Computed values

Ta₄N₅ (I4/m, No. 87), Be incorporated on the Ta sublattice (BeTa) / optB86b-vdW on r2SCAN geometries (remark: not checked against measurements) / defect formation energy of dissolved Be, chemical potentials fixed by bulk Be and bulk Ta 1.51 eV
zircon-type hafnium silicate, B–P defect pair (BSi–PSi), charge -1, spin 1/2, about C1 symmetry, nucleus: O with 1 P at 1.68 Å and 2 Hf at 2.11 to 2.14 Å, 1.68 Å from the atom with the most spin / r2SCAN on HSE06 geometries (remark: this charge is never the stable one) / electric quadrupole interaction constant eQV_zz/h of O-17 -4.16 MHz / atomic spin population (Voronoi partitioning) 0.164 electrons
HfZrO₄ (HZO) (Pc, No. 7), W–vacancy defect pair (WHf–VO), alloy with ordered site occupancies, energetically preferred defect structure taken separately for each charge / hybrid DFT (HSE06) (remark: the spin is unsure; not checked against measurements) / lowest principal value of the force dipole tensor at defect charge q = +2, Fermi level at the top of the valence band (positive when it dilates the crystal) -12.7 eV / intermediate principal value of the force dipole tensor (elastic dipole, positive for dilation of the crystal) in the +2 charge state, EF at the valence band top -9.6 eV / maximum eigenvalue of the elastic dipole tensor Pij for q = +2 and EF = E_VBM (positive = expansive) 0.7 eV
hydroxyl-terminated α-Al₂O₃(0001) (15.3 μ-OH/nm²), band of the rock of CH2 bonded to C and Zn (one mode per cell) at the reacting site after the step O-SiMe3* + ZnEt2 → O-ZnEt* + SiMe3Et (earlier: SiMe3(NMe2) binds at O-H and loses NMe2 as HNMe2), cell covering 1.4 square nanometres / rev-vdW-DF2 (remark: such values missed their lab check in r2SCAN+rVV10; the product may have lower forms) / harmonic wavenumber 619 cm-1
Mo₃Al (Pm3̄n, No. 223), Y incorporated on the Mo sublattice (YMo), chemical potentials bounded by the elemental phases or spontaneous vacancy formation, competing compounds not considered / RPBE on r2SCAN geometries (remark: not checked against measurements) / solution energy of Y under Mo-rich conditions, relative to bulk Y 2.04 eV / solution energy of Y under Al-rich conditions, relative to bulk Y 1.73 eV
OsAl (Pm-3m), free-standing 0.45 nm thick (100) film, 3 atomic layers, both faces Al-terminated / RPBE on rescaled r2SCAN geometries (remark: the relaxation wasn't fully converged) / largest local magnetic moment on any atom 0.16 μ_B / lowest signed atom-resolved magnetic moment (positive along the largest moment) 0.03 μ_B / sum of local magnetic moments per 3-atom cell 0.22 μ_B
α-cristobalite SiO2(101) with 4.9 single silanols per nm², band of the O-H stretch of hydrogen-bonded OH bonded to Si (the higher in wavenumber of 2 such; one mode per cell) at the reacting site before the step O-Ru(C5H5)(CO)2* + H2O → O-Ru(OH)(CO)2* + CpH (earlier: RuCpEt(CO)2 binds at O-H and loses Et as C2H6), 1.6 nm² cell / DFT (PBEsol) (remark: not checked against measurements) / IR intensity per cell with the field normal to the surface 4.4 km/mol
Re-doped InGaZnO₄ (R3m, 11.1% of Ga sites substituted, 1.4×10²¹ cm⁻³), crystal with separate Ga and Zn layers, neutral dopants in a periodic supercell, undoped r2SCAN lattice parameters, Cs site symmetry, without SOC / TASK on r2SCAN geometries (remark: not checked against measurements; another form is close in energy, and other methods may prefer it) / conduction band velocity normalized to the undoped band's at the level one electron per dopant would reach (corrected for the dopant array's band folding) 0.96 / spectral weight of the unfolded conduction band at the level corresponding to one electron per dopant 94 % / relative Re weight in conduction-band states at the one-electron-per-dopant filling level 3.9 % / pre-doping CB weight on the replaced atom at EF for 1 e⁻ per dopant 2.1 %